Calculated properties

Calculations on CsAlSbH (space group R3m) with PBEsol+SOC yield a calculated band gap of 1.4 eV.
With DFT-r2SCAN, we obtain for PbSnSe2 (space group P4/mmm) (-0.8% biaxial strain in the (001) plane) a calculated band gap of 0.0 eV.
Calculations on Sc2SeTe2 (space group R-3m) with HSE03 yield a calculated band gap of 0.7 eV.
Calculations on B1 zinc(II) oxide (uniaxial strain ε = -0.75% along [001]) with QSGW yield a calculated band gap of 3.8 eV. In experiments on unstrained ZnO (P63mc), the band gap is 3.44 eV.
Calculations on Ba$_{2}$InO$_{3}$Cl (space group P4/nmm) with evGW0@r2SCAN yield a calculated band gap of 3.6 eV.
Calculations on Ni2Cu2Ge (space group P-3m1) (on the lattice of Ni2Zn2Ge) with DFT-HSE06 yield a calculated band gap of 0.0 eV.
With DFT (LDA), we obtain for AlYPd$_{2}$ (space group P4/mmm) (in the unit cell of MgYPd$_{2}$) a calculated band gap of 0.0 eV.
With DFT-HSE06, we obtain for Rb$_{2}$ZrBr$_{5}$I (space group I4mm) a calculated band gap of 3.4 eV.